HfO2(-111) (monoclinic, hydroxylated, 2.3 terminal OH nm⁻² + 2.3 bridging OH nm⁻²), surface Hf atom (bonded to 6 O, and to S of the adsorbate; 1.6 Å below the adsorbate-free surface's top heavy atom) beside reacted COS (turned into CHO2S (with OH from the slab, on Hf)), surface coverage 0.76 nm⁻² by r2SCAN ΔSCF on r2SCAN+rVV10 geometries (remark: its lab check passed, but had no case like this; its calibration, in a metal, may not carry over; other products may be lower; less sure for a transition metal in a compound) => core-level Hf 4f7/2 binding energy (from the vacuum level of the adsorbate-free surface, calibrated to one measured line) 21.50 eV
(2×1)-reconstructed Ge(100) surface with one Ge–OH and one Ge–H per dimer, all Ge–OH on the same side of the row, Hf atom (bonded to 4 Cl, and to 2 O of the surface) of intact adsorbed HfCl4, surface coverage 0.78 nm⁻² by PBEsol ΔSCF on r2SCAN+rVV10 geometries (remark: its lab check passed, but had no case like this; its calibration, in a metal, may not carry over; at best metastable, as a reacted form is lower; less sure, as electrons probably drifted into a level that the hole pulls down; less sure for a transition metal in a compound) => core-level Hf 4f7/2 binding energy (from the vacuum level of the adsorbate-free surface, calibrated to one measured line) 21.15 eV
Si(100)-(2×1):Cl with Cl–Si–Si–Cl dimers, Hf atom (in C13H17HfO; bonded to O and 10 C, and to Cl of the surface) of reacted Hf(MeCp)2Me(OMe) (split into C13H17ClHfO (with Cl from the slab, with no bond to the surface) and CH3 (on Si)), surface coverage 0.42 nm⁻² by r2SCAN ΔSCF on r2SCAN+rVV10 geometries (remark: its lab check passed, but had no case like this; its calibration, in a metal, may not carry over; other products may be lower; less sure for a transition metal in a compound) => core-level Hf 4f7/2 binding energy (from the vacuum level of the adsorbate-free surface, calibrated to one measured line) 21.00 eV
hydroxyl-covered monoclinic ZrO2(001) with a bridging OH density of 7.5 × 10¹⁴ cm⁻², Hf atom (in C7H11HfN; bonded to N and 5 C, and to 3 O of the surface) of the adsorbed product of the step O-H* + O-Hf(C5H5)(NMe2)2* → (O)2Hf(C5H5)(NMe2)* + HNMe2 (earlier: HfCp(NMe2)3 binds at O-H and loses NMe2 as HNMe2), surface coverage 0.93 nm⁻² by PBEsol ΔSCF on r2SCAN+rVV10 geometries (remark: its lab check passed, but had no case like this; its calibration, in a metal, may not carry over; the product may have lower forms; less sure for a transition metal in a compound) => core-level Hf 4f7/2 binding energy (from the vacuum level of the adsorbate-free surface, calibrated to one measured line) 20.89 eV